Simulation summary

r²SCAN ΔSCF on r²SCAN+rVV10 geometries run on amorphous InGaZnO4 with 6.9 OH per nm², surface Zn atom (bonded to 3 O, and to O of the adsorbate; 3.4 Å below the adsorbate-free surface's top heavy atom) beside the adsorbed product of the step O-Zr(NEtMe)3* + H2O → O-Zr(NEtMe)2(OH)* + HNEtMe (earlier: Zr(NEtMe)4 binds at O-H and loses NEtMe as HNEtMe), coverage 0.86 per nm² (remark: its lab check passed, but had no case like this; one small patch, and a learned potential made the glass; the surface is metastable, as it has a lower form; its calibration, in a metal, may not carry over; the product may have lower forms) finished: E_B(Zn 2p3/2) (adsorbate-free surface E_vac = 0, calibrated to one experimental line) = 1025.86 eV
r²SCAN ΔSCF on r²SCAN+rVV10 geometries run on hydroxylated wurtzite ZnO(0001) with a bridging OH density of 5.6 × 10¹⁴ cm⁻², surface Zn atom (bonded to 3 O, and to N of the adsorbate; 0.7 Å below the adsorbate-free surface's top heavy atom) beside the adsorbed product of the step O-H* + Zr(NMe2)4 → O-Zr(NMe2)3* + HNMe2, coverage 0.92 per nm² (remark: its lab check passed, but had no case like this; the slab has an unscreened polarization field; the slab's own field lowers the top's lines by roughly 0.2 eV against the substrate's; its calibration, in a metal, may not carry over; the product may have lower forms) finished: E_B(Zn 2p3/2) (adsorbate-free surface E_vac = 0, calibrated to one experimental line) = 1024.07 eV